Q: What does r²SCAN give for a Ga atom (bonded to 4 O; 2.88 Å from the defect) at an O vacancy with one H 3.3 Å away (charge -1; as H on metal; the missing O was bonded to 1 In and 2 Ga; the metals nearest to the vacant site are In at 1.5 Å, Ga at 1.7 Å, Ga at 2.7 Å, Ga at 3.5 Å and In at 3.7 Å) in a-InGaO (In:Ga = 1:1) (remark: such values missed their lab check; a learned potential made the glass; metals trap two of the electrons, and in HSE06 such forms are almost never as stable as charge +1)?
A: The ⁷¹Ga C_Q is 31.3 MHz and the EFG asymmetry parameter η is 0.26.

Task: estimate the B3LYP-D4/C-PCM result for the first transition state in the aqueous oxidation of the Si-Si bond of SiF2-Si on an edge of a ten-atom cage cut from silicon and capped with H, as on a (100) face (a cluster model of silicon) by H2O2 with HCl (3 further explicit waters, etchant at 1 mol/L, its parts already together, multistep oxidation; at this point: Si-O forms and H transfer).
Answer: Si–Si(leaving group) distance 2.363 Å, imaginary frequency magnitude 490 cm⁻¹, r(Si–O, forming) 2.002 Å and ∠(forming bond, bond to LG) 85 deg

Q: What does HISS give for an Al-for-Ge substitution in hexagonal germanium oxide (net spin 2 μB at charge +1 and 1 μB at charge 0, in a metastable form at charge +1)?
A: The generalized coordinate change ΔQ, charge states +1/0 is 4.23 amu^½ Å and the largest single-atom relaxation between charge states +1 and 0 is 0.34 Å.

Task: estimate the transition-state theory with Eckart tunneling on ωB97M-V//ωB97X-D3(BJ) result for the gas-phase abstraction Sn(CH3)4 + Cl → Sn(CH2)(CH3)3 + HCl.
Answer: log10 of the fraction of collisions leading to reaction at 100 °C (high-pressure limit) -0.4, log10 of the fraction of collisions leading to reaction at 200 °C (high-pressure limit) -0.7, log10 of the fraction of collisions leading to reaction at 300 °C (high-pressure limit) -0.9 and log10 of the fraction of collisions leading to reaction at 400 °C (high-pressure limit) -1.0

Task: estimate the DD-r2SCAN result for a pair made of a Fe-for-Ga substitution and a Li interstitial defect in beta-gallia (in its lowest form at each charge) (remark: the supercell may bias an open shell's anisotropy; not checked against measurements).
Answer: P_min (q = 0), lowest principal value of the elastic dipole tensor Pij (P > 0 for expansion) 5.6 eV, intermediate eigenvalue of the elastic dipole tensor in charge state 0 (positive for lattice expansion) 11.3 eV and P1 in the 0 charge state (elastic dipole principal values ordered P1 ≥ P2 ≥ P3, positive for dilatation of the crystal) 16.4 eV

Q: What does RPBE give for PtAl2 (Fm-3m) (fluorite-type structure, under a constant hydrostatic pressure of 8 GPa, in tension along [100], other stresses relaxed, stress and strain counted from the hydrostatic state)?
A: The Cauchy stress at 1% tensile strain is 0.87 GPa, the Cauchy stress at 2.5% tensile strain is 2.06 GPa, the Cauchy stress at 5% tensile strain is 3.89 GPa and the Cauchy stress at 7.5% tensile strain is 5.60 GPa.

Q: What does r2SCAN on HSE06 geometries give for a pair made of a Sc-for-Zr substitution and a Sc-for-Zr substitution in monoclinic zirconium oxide (P2₁/c, no. 14) (charge -1, spin 1/2, about C1 symmetry, nucleus: Sc with 7 O at 2.06 to 2.27 Å, part of the defect, 2.15 Å from the atom with the most spin) (remark: not checked against measurements; this charge is never the stable one)?
A: The e²qQ/h of ⁴⁵Sc is -4.79 MHz.

Q: What does HSE06 on r2SCAN geometries give for an O atom (bonded to 4 Zn at 1.95 to 2.05 Å) in amorphous In-Zn oxide (In:Zn = 1:5) (defect-free, quenched sample 4) (remark: such values missed their lab check; a learned potential made the glass)?
A: The ¹⁷O quadrupolar coupling constant C_Q is 3.30 MHz.